Computed values

| formula | symmetry | case | theory | calculated band gap [eV] |
|---|---|---|---|---|
| W₂MoSi₆ | C222 | ε_biax = -0.5% in the (001) plane | DFT-PBEsol | 0.0 |
| ScInAl2O6 | R3 | - | GW (G0W0@PBE) | 5.6 |